reaction Ru(dmbd)(CO)3* → Ru(CH3C(CH2)C(CH2)CH2)(CO)3* + H* on Al-terminated RuAl(100) precovered with 6.2 CH3 per nm², 1.61 nm² cell, dmbd: 2,3-dimethylbutadiene by harmonic transition-state theory on RPBE//rev-vdW-DF2 (remark: the barrier may be too high, as the path starts above the reactants' lowest state; may be too fast, as any rise to the separated fragments isn't counted; the reactant is unbound in this method, so this means little) => log10 of the forward rate constant in s⁻¹ (200 °C) -34.0, log10 of the forward rate constant in s⁻¹ (300 °C) -26.3, log10 of the forward rate constant in s⁻¹ (400 °C) -20.9